Calculated properties

(110) face of bare molybdenum, ordered monolayer of the thiol C12H23F3S (R-SH → RS* + ½ H2, R = 12,12,12-trifluorododecyl), 2-molecule cell, 4.09 molecules/nm²; rev-vdW-DF2 (remark: this kind of calculation missed its lab check; such changes were mostly too negative); overlayer-induced change in work function ΔW: -0.62 eV
(111) face of bare copper, ordered monolayer of the phosphonic acid C10H6F17O3P (R-PO(OH)2 → RPO3* + H2, R = 1H,1H,2H,2H-perfluorodecyl), 1-molecule cell, 3.04 molecules/nm²; r2SCAN+rVV10 on rev-vdW-DF2 geometries (remark: this kind of calculation missed its lab check; such changes were mostly too negative); overlayer-induced change in work function ΔW: 1.23 eV
α-quartz SiO2(0001) slab with a geminal hydroxyl coverage of 9.7 OH/nm², ordered monolayer of the silanetriol C11H26O4Si (O-H* + R-Si(OH)3 → O-Si(OH)2R* + H2O, R = 11-hydroxyundecyl), 2-molecule cell, 3.25 molecules/nm²; rev-vdW-DF2 (remark: this kind of calculation missed its lab check; such changes were mostly too negative; the silanes aren't cross-linked; includes a rearrangement of the surface); surface-dipole contribution to the work function change on coating (vacuum-level step, no band bending): -0.45 eV
(110) face of bare tungsten, ordered monolayer of the carboxylic acid C12H24O3 (R-COOH → RCOO* + ½ H2, R = 11-hydroxyundecyl), 2-molecule cell, 4.04 molecules/nm²; BEEF-vdW on rev-vdW-DF2 geometries (remark: this kind of calculation missed its lab check; such changes were mostly too negative); overlayer-induced change in work function ΔW: -2.28 eV
(111) face of bare gold, ordered monolayer of the phosphonic acid C8H19O3P (R-PO(OH)2 → RPO3H* + ½ H2, R = octyl), 2-molecule cell, 3.92 molecules/nm²; rev-vdW-DF2 (remark: this kind of calculation missed its lab check; such changes were mostly too negative; without the herringbone reconstruction); overlayer-induced change in work function ΔW: -0.67 eV
(0001) face of bare ruthenium, ordered monolayer of the carboxylic acid C13H10O2 (R-COOH → RCOO* + ½ H2, R = biphenyl-4-yl), 1-molecule cell, 3.17 molecules/nm²; rev-vdW-DF2 (remark: this kind of calculation missed its lab check; such changes were mostly too negative); overlayer-induced change in work function ΔW: -1.50 eV
bare anatase TiO2(101), ordered monolayer of the sulfonic acid C8H18O3S (R-SO3H → RSO3* + H*, R = octyl, H* on a surface anion), 3.45 molecules per nm², 2 per cell; r2SCAN+rVV10 on rev-vdW-DF2 geometries (remark: this kind of calculation missed its lab check; such changes were mostly too negative); surface-dipole contribution to the work function change on coating (vacuum-level step, no band bending): -0.80 eV
adsorbate-free α-Al2O3(0001), ordered monolayer of the sulfonic acid C6H6O3S (R-SO3H → RSO3* + H*, R = phenyl, H* on a surface anion), 2-molecule cell, 5.11 molecules/nm²; BEEF-vdW on rev-vdW-DF2 geometries (remark: this kind of calculation missed its lab check; such changes were mostly too negative; includes a rearrangement of the surface); surface-dipole contribution to the work function change on coating (vacuum-level step, no band bending): -2.84 eV
pristine m-HfO2(-111), ordered monolayer of the carboxylic acid C13H10O2 (R-COOH → RCOO* + H*, R = biphenyl-4-yl, H* on a surface anion), 2-molecule cell, 4.58 molecules/nm²; BEEF-vdW on rev-vdW-DF2 geometries (remark: this kind of calculation missed its lab check; such changes were mostly too negative); surface-dipole contribution to the work function change on coating (vacuum-level step, no band bending): -2.03 eV
hydrogen-terminated silicon (111) surface with a single hydrogen atom on every outermost silicon atom, ordered monolayer of the alkene C6H12 (Si-H* + R-CH=CH2 → Si-CH2CH2R*, R = butyl), 2-molecule cell, 3.13 molecules/nm²; optB88-vdW on rev-vdW-DF2 geometries (remark: this kind of calculation missed its lab check; such changes were mostly too negative); surface-dipole contribution to the work function change on coating (vacuum-level step, no band bending): -0.61 eV
bare (100) surface of TiN, ordered monolayer of the phosphonic acid C6H7O3P (R-PO(OH)2 → RPO3H* + ½ H2, R = phenyl), 1-molecule cell, 3.74 molecules/nm²; BEEF-vdW on rev-vdW-DF2 geometries (remark: this kind of calculation missed its lab check; such changes were mostly too negative); overlayer-induced change in work function ΔW: 0.30 eV
bare Co(0001), ordered monolayer of the thiol C8H18S (R-SH → RS* + ½ H2, R = octyl), 4.76 molecules per nm², 1 per cell; rev-vdW-DF2 (remark: this kind of calculation missed its lab check; such changes were mostly too negative); overlayer-induced change in work function ΔW: -1.89 eV